Crystal & Space group & Case & Functional & Shortest C-P distance [Å] & Shortest C-Mo distance [Å] & Distance of C from the nearest ideal Mo site (a vacated one) [Å] \\
\hline
MoP & P-6m2 & C bound to the Mo vacancy, 3 P and 1 Mo around the carbon atom & r2SCAN & 1.78 & 2.15 & 1.23 \\